Calculated properties

CaMg14CoO16 (space group Pmmm, orthorhombic) by r2SCAN+U -> ΔEf -2.9 eV/atom
Tm3Pt2Ga9 (space group Immm) by r²SCAN -> ΔEf -0.7 eV/atom
BaSi4O9 (space group C2/m, monoclinic) by r²SCAN -> ΔEf -3.1 eV/atom
LaMn2SiN (space group Cmcm) by r²SCAN -> ΔEf -0.9 eV/atom